Computed values

Compound	System	Theory	Ionization potential [eV]	experiment
wurtzite aluminium nitride	(101̄0)-oriented surface, 5.4 Å thin film	LDA	5.96	AlN (P63mc): ionisation energy 9.5 eV (air-exposed epitaxial film, unchanged after sputter and anneal, synchrotron ARUPS)